Computed values

| Crystal | Space group | Case | Theory | Theoretical band gap [eV] |
|---|---|---|---|---|
| PbHg2SSe2 | P-3m1 | - | PBE | 0.0 |
| Cd$_2$CaAs$_2$ | P-3m1 | -1.5% (0001) biaxial strain, out-of-plane dimension fixed | HSE06@PBE | 0.9 |